First-principles data

Crystal  Symmetry  System  Theory  Remark  Result
PbPt₁₀GeP₂  I4/mmm  -  DFT-PBEsol  -  electronic DOS in a window of about ±0.4 eV centered on the Fermi energy 0.418 states/eV per atom; maximum zone-centre vibrational frequency of the computational cell 351.4 cm^-1
FeMnSe₂F₂  Pm  -  DFT (LDA)  -  electronic DOS in a window of about ±0.4 eV centered on the Fermi energy 0.880 states/eV per atom; spin polarization near E_F -24.08 %; highest spin moment of any atom 3.728 μ_B
NiAu2Sb6  P-31m  neutral Sb interstitial, 27-atom cell  DFT (LDA)  -  electronic DOS in a window of about ±0.4 eV centered on the Fermi energy 0.500 states/eV per atom
Pt₃TeS₃Se₂  P3m1  O_S (site 1 of 3), site fraction 1/12  r²SCAN+D3(BJ)  -  electronic DOS in a window of about ±0.4 eV centered on the Fermi energy 0.164 states/eV per atom
TiHf₃C₂N₂  C2/m  neutral V_Hf (site 3 of 4), 48-atom supercell  SG4  -  electronic DOS in a window of about ±0.4 eV centered on the Fermi energy 0.238 states/eV per atom
ZrHf₂C₂N  P3̄m1  neutral Zr_Hf, 24-atom supercell  r²SCAN+SOC  -  electronic DOS in a window of about ±0.4 eV centered on the Fermi energy 0.153 states/eV per atom
Mo₂W₃NbC₃  P3m1  neutral V_Mo (site 1 of 2), 36-atom supercell  r²SCAN+SOC  -  electronic DOS in a window of about ±0.4 eV centered on the Fermi energy 0.438 states/eV per atom
θ-CuAl₂  I4/mcm  Ta_Cu, x_Ta = 12.5%  DFT-HSE06  -  electronic DOS in a window of about ±0.4 eV centered on the Fermi energy 0.309 states/eV per atom
tetragonal Pt₂Si  -  Nb_Si, site fraction 1/8  DFT-HSE06  -  electronic DOS in a window of about ±0.4 eV centered on the Fermi energy 0.226 states/eV per atom
Pt₅LaSb  P1̄  -  DFT-r2SCAN  -  electronic DOS in a window of about ±0.4 eV centered on the Fermi energy 0.510 states/eV per atom
Y₅Si₃  P6₃/mcm  Pb_Si, site fraction 1/12  r²SCAN+SOC  -  electronic DOS in a window of about ±0.4 eV centered on the Fermi energy 0.564 states/eV per atom
G-phase Al₁₂Mn  -  -  DFT-HSE06  -  electronic DOS in a window of about ±0.4 eV centered on the Fermi energy 0.226 states/eV per atom
W₂NbTaSe₈  P3m1  neutral V_W (site 1 of 2), 36-atom supercell  DFT-r2SCAN  -  electronic DOS in a window of about ±0.4 eV centered on the Fermi energy 0.581 states/eV per atom
SiGe₈C  Cm  -  DFT-r2SCAN  -  electronic DOS in a window of about ±0.4 eV centered on the Fermi energy 0.069 states/eV per atom
PdRhYCa  F4̄3m  -  DFT-PBEsol  -  electronic DOS in a window of about ±0.4 eV centered on the Fermi energy 0.452 states/eV per atom
Ta15W  Pm-3m  Nb substituting for Ta (site 1 of 4), 1 in 30  rev-vdW-DF2  -  electronic DOS in a window of about ±0.4 eV centered on the Fermi energy 1.253 states/eV per atom
Co₆BSnPb  F4̄3m  -  r²SCAN+SOC  -  electronic DOS in a window of about ±0.4 eV centered on the Fermi energy 0.744 states/eV per atom; highest spin moment of any atom 1.614 μ_B; largest orbital moment magnitude on any atom 0.105 μ_B
Ni₄Pt₄Fe₃  Immm  -  optPBE-vdW  -  electronic DOS in a window of about ±0.4 eV centered on the Fermi energy 1.067 states/eV per atom; spin polarization near E_F -38.78 %; highest spin moment of any atom 2.896 μ_B
Pd₅YMgP₂  P4/mmm  -  DFT-r2SCAN  -  electronic DOS in a window of about ±0.4 eV centered on the Fermi energy 0.248 states/eV per atom; isotropic shear modulus μ (Hill approximation) 57.27 GPa; Young's modulus (Voigt–Reuss–Hill average) 151.9 GPa; c11 212.7 GPa; c12 91.36 GPa; c13 124.9 GPa
CuAg₅Mg₂  Pbam  neutral Ag_Mg, 32-atom supercell  DFT-HSE06  -  electronic DOS in a window of about ±0.4 eV centered on the Fermi energy 0.236 states/eV per atom
ZrCoNiSn  F-43m  Pd substituting for Co, 1 in 8  r²SCAN+rVV10  doubtful: the cells may be in different spin or electronic states, so their differences needn't come from the stated change  electronic DOS in a window of about ±0.4 eV centered on the Fermi energy 0.528 states/eV per atom
PdTi₂Hf₄Sb  Pm  -  WC  -  electronic DOS in a window of about ±0.4 eV centered on the Fermi energy 1.049 states/eV per atom
Sn₄AuNi₂  R3̄m  In_Au, site fraction 1/4  DFT (LDA)  -  electronic DOS in a window of about ±0.4 eV centered on the Fermi energy 0.397 states/eV per atom
In₂ZnAg₉  P4/mmm  Sn_In, site fraction 1/4  r²SCAN+rVV10  -  electronic DOS in a window of about ±0.4 eV centered on the Fermi energy 0.263 states/eV per atom
Pd3Ag  Cmmm  Cd substituting for Pd (next to 4 Ag and 8 Pd), 1 in 27  DFT (LDA)  -  electronic DOS in a window of about ±0.4 eV centered on the Fermi energy 1.051 states/eV per atom
VRuMo2O10  P4  -  DFT-r2SCAN  -  electronic DOS in a window of about ±0.4 eV centered on the Fermi energy 0.191 states/eV per atom; spin polarization near E_F 48.17 %; highest spin moment of any atom 0.691 μ_B
ZrNbAl4  F-43m  Ti substituting for Zr, 1 in 4  DFT-PBEsol  -  electronic DOS in a window of about ±0.4 eV centered on the Fermi energy 0.447 states/eV per atom
Zr5InPb3  P63/mcm  Ga substituting for In, 1 in 4  optPBE-vdW  -  electronic DOS in a window of about ±0.4 eV centered on the Fermi energy 0.687 states/eV per atom
AuPd₂La₅  I4/mcm  neutral Pd_Au, 32-atom supercell  HSE12s  -  electronic DOS in a window of about ±0.4 eV centered on the Fermi energy 0.935 states/eV per atom
MoZrSe₃Te  P3m1  -  r²SCAN+rVV10  -  electronic DOS in a window of about ±0.4 eV centered on the Fermi energy 0.372 states/eV per atom
SnGe4C  I-4m2  Ga substituting for Ge (next to 2 Ge and 2 Sn), 1 in 20  DFT-PBEsol  -  electronic DOS in a window of about ±0.4 eV centered on the Fermi energy 0.200 states/eV per atom
Y2Pt3AuAl4  P-4m2  neutral Au-on-Y antisite, 30-atom cell  DFT-HSE06  -  electronic DOS in a window of about ±0.4 eV centered on the Fermi energy 0.437 states/eV per atom